First-principles data

the reaction Rh(C2H4)2(Cp)* + H* → Rh(C2H4)2* + CpH* on Rh(111) precovered with 12.7 H per nm², 1.57 nm² cell
functional: optB88-vdW//rev-vdW-DF2
remark: the same calculation in rev-vdW-DF2 missed its lab check on clean surfaces' barriers; the barrier may be too high, as the path starts above the reactants' lowest state; only an estimate, as no saddle converged
transition-state energy relative to the separately adsorbed reactants: 2.04 eV